First-principles data

## orthorhombic TiV2NbO8 [#47], P = 5 GPa
AM05+U results
DOS near EF (about ±0.4 eV): 0.203 states/eV per atom
degree of spin polarisation around EF: 74.89 %
largest single-site spin moment (m_max): 1.387 μB

## orthorhombic ordered AlP0.5As0.25Sb0.25 [#25], uniaxial strain ∥ [010]: -1%
SevenNet-l3i5 (machine-learned potential) results
remark: without LO-TO splitting
highest optical phonon frequency at Γ: 380 1/cm

## Hg2SeS [P-4m2]
rev-vdW-DF2 results
c44: 15.39 GPa
Poisson's ratio (Voigt–Reuss–Hill average): 0.393
longitudinal sound speed in the polycrystalline material: 2.926 km/s
transverse sound velocity vt of the polycrystalline aggregate: 1.227 km/s
θD from the mean sound velocity: 134.9 K

## trigonal Pb3HfZr2Se9 [#156], P = 2 GPa
PET-OMat-S (machine-learned potential) results
cell volume per atom: 29.2 Å³/atom

## wurtzite MgTe [#186], wurtzite-type initial configuration
DFT-PBEsol results
low-frequency dielectric constant: 8.0
lab value: static permittivity 6.1 (β, wurtzite)

## monoclinic ordered W0.375Mo0.625 [#5]
EAM (force field) results
Hill shear modulus: 137.0 GPa
polycrystalline Young's modulus (Hill): 354.3 GPa
Poisson's ratio (Voigt–Reuss–Hill average): 0.293
longitudinal sound speed in the polycrystalline material: 5.872 km/s
transverse sound velocity vt of the polycrystalline aggregate: 3.177 km/s
θD from the mean sound velocity: 420.9 K

## GeSb2S4, sheet, on the lattice of GeSb2Se4
rev-vdW-DF2 results
mean nearest-neighbor separation: 2.690 Å
separation of the outermost nuclei along the surface normal: 9.702 Å
mean radius of the first coordination shell around the sulfur site: 2.758 Å

## PtPd2Ni3Si3 [Pm], -1% biaxial strain in the (001) plane
optB88-vdW results
computed bandgap energy: 0.00 eV